Computed values

Crystal  Symmetry  Theory  n∞  Electronic contribution to the dielectric constant  Real refractive index (589 nm)  Long-wavelength birefringence  Birefringence Δn at 589 nm  νd
Ca2LaBiO6  P2_1/c, No. 14  r2SCAN shifted to the HSE06 gap  2.00  4.00  2.06  0.049  0.054  24
C2H7AsO2  C2/c  r2SCAN+rVV10 shifted to the HSE06 gap  1.61  2.60  1.63  0.037  0.040  57